Simulation summary

The (100) surface of Mn2TiTe4 (Pnma) was studied in DFT (r2SCAN), where its work function φ equals 5.1 eV. Within r2SCAN+rVV10, HfTa5O8(PO4)2(P2O7)F3 (P-1, #2) is found to have a density ρ of 5.21 g cm⁻³, an E_hull (compound itself excluded from the hull) of 61 meV per atom and an E_coh of 6.59 eV atom⁻¹.